transition-state theory on HSE06-D3(BJ)//r²SCAN+rVV10 predicts that the reaction O-SnMe(NMe2)2* + H2O → O-SnMe(NMe2)(OH)* + HNMe2 (co-reactant's ligand exchange; following O-H* + SnMe(NMe2)3 → O-SnMe(NMe2)2* + HNMe2; the grafted Sn is bonded to one O and one OH of the surface) on β-Ga2O3(010), hydroxylated, terminal OH 5.8 nm⁻², bridging OH 5.8 nm⁻² (in-plane supercell area 1.37 nm²) (remark: r2SCAN+rVV10 missed its lab check on barriers; a higher saddle may lie on the way; the barrier may be largely the molecule's release from another site) has a log10 of the surface reaction rate constant in s⁻¹, starting from the adsorbed state, at 300 °C of 6.2 and a log10 of the surface reaction rate constant in s⁻¹, starting from the adsorbed state, at 400 °C of 7.1. RPBE//r²SCAN+rVV10 predicts that the reaction N2H4(g) → NH2* + NH2* (dissociative adsorption; NH2 goes to the Ga atom and NH2 to the N atom) at two bonded surface atoms (bare Ga and bare N) on unpassivated clean GaN(10-10) surface (in-plane supercell area 1.32 nm²) (remark: r2SCAN+rVV10 missed its lab check on barriers; its electronic state is in doubt) has an activation barrier relative to the adsorbed state of 2.88 eV, an ETS relative to separated reactants of 1.65 eV and a reverse activation barrier Ea(rev) of 2.84 eV.